First-principles data

With TM, we obtain for Pt1 Sr1 Zn2 (R3m) a theoretical band gap of 0.00 eV.